{"compound": "Sr2GaSbO6", "space_group": "I4/m", "method": "HSEsol", "magnetic moment [μB per atom]": 0.00}
{"compound": "triclinic TeSe", "space_group": "P1", "method": "r²SCAN", "ΔEf [eV per atom]": -0.01}